DFT results

| Compound | Space group | System | Theory | Remark | Hole conductivity effective mass (directional harmonic mean) [m_0] |
|---|---|---|---|---|---|
| PbZnNCl | P3m1 | (0001) biaxial strain, ε = +3% | DFT-LDA | - | 1.217 |
| calcium lanthanum ruthenium oxide (Ca2LaRuO6) | R-3 | - | DFT (PBE) | doubtful | 2.767 |